gaseous hexafluorobutadiene (C4F6), C atom (bonded to 2 C and F; one of 2 alike), isolated, in vacuum by r²SCAN ΔSCF on r²SCAN+rVV10 geometries -> carbon 1s ionisation energy referred to the vacuum level and calibrated against one measured line 294.16 eV, EB(C 1s) − EB(C 1s of C bonded to 4 H in gas-phase CH₄) 3.32 eV, C 1s binding-energy shift excluding final-state relaxation, relative to C coordinated to 4 H in gaseous CH₄ 4.12 eV, C 1s final-state shift (screening part only) vs. C bonded to 4 H in CH₄(g) -0.80 eV
single-layer SnS sheet with the SnS-type lattice, at +2% strain along the zigzag axis with the other axis held, in a form with no polar shift, on the polar form's lattice by r²SCAN (remark: not checked against measurements) -> total-energy difference E − E(polar) 235.51 meV per 4-atom cell
gas-phase atomization of IrH to Ir + H by r²SCAN-D4//ωB97X-D3(BJ) (remark: not checked against measurements; includes a large, rough spin-orbit shift) -> bond dissociation energy (BDE) at 0 K 3.13 eV
polar o-phase ZrO₂ (Pca2_1) doped with Sc on 6.25% of cation sites, with 1.56% of the O sites vacant for charge compensation and a further 3.12% vacant uncompensated, relaxed lattice parameters and positions (zero stress), one Zr₃₀Sc₂O₆₁ SQS, no configurational averaging by GGA-PBEsol (remark: not checked against measurements) -> mean static dielectric constant at fixed strain 26.9, one third of the trace of the optical dielectric tensor 6.02, static k value along the long a-axis at fixed strain 22.7, static relative permittivity εr along the b axis at constant strain 28.0, εcc(0) at fixed strain, c being the polar axis 30.0
the gas-phase reaction AsH2(CF3) → AsH2 + CF3 by a collision-limit estimate on ωB97M-V//PBE0-D3(BJ) (remark: not checked against measurements) -> log10 of an upper bound on the high-pressure rate constant in s⁻¹ at 200 °C -11.3, log10 of an upper bound on the high-pressure rate constant in s⁻¹ at 300 °C -6.2, log10 of an upper bound on the high-pressure rate constant in s⁻¹ at 400 °C -2.6
bare W(110), reaction MoCl5 → MoCl5* (between the inhibitors) at a full inhibitor layer of C6H6 (bound by C6H6 → C6H5* + ½ H2; 2.7 per nm²), 1.48 nm² cell, gas at 10 Pa by transition-state theory on r²SCAN+rVV10 (remark: not checked against measurements; each molecule is taken to wait as the bound ion; from a constrained structure, not a true saddle; the adsorbed precursor is ionized, so this holds only at about one per cell; the inhibitors move aside, over an unknown barrier; the top may be a constrained point on the way into the layer; with estimated vibrations) -> log10 of the prefactor of the reaction from the adsorbed state in s⁻¹ at 400 °C 12.7, log10 k_fwd (k_fwd in s⁻¹, adsorbed reactant) at 400 °C 5.1
hydrogen interstitial defect in a-Ga-Zn-O, Ga/Zn = 2/1, N = 168 atoms, sample 7 by HSE06 (relaxed in HSE06) + transition-state theory with r²SCAN prefactors (remark: a learned potential made the glass; the activation energy is too high, to judge by measurements) -> log10 of the defect diffusion coefficient in cm²/s at 100 °C, with the Fermi level at the CBM and trapping at charge -1 -17.1, log10 of the defect diffusion coefficient in cm²/s at 200 °C, with the Fermi level at the CBM and trapping at charge -1 -13.9, log10 of the defect diffusion coefficient in cm²/s at 300 °C, with the Fermi level at the CBM and trapping at charge -1 -11.8, log10 of the defect diffusion coefficient in cm²/s at 400 °C, with the Fermi level at the CBM and trapping at charge -1 -10.2
alpha-quartz silicon(IV) oxide (space group P3₂21), vacancy-Mg pair (v_{O}–Mg_{Si}), charge 0, atom: O with 3 Si at 1.77 to 1.82 Å, 1.8 Å from the defect by r²SCAN ΔSCF (remark: such values missed their lab check; an unsure alignment) -> O 1s core-level shift (CLS) referenced to the ideal bulk crystal 2.48 eV, O 1s initial-state CLS vs. defect-free bulk 2.89 eV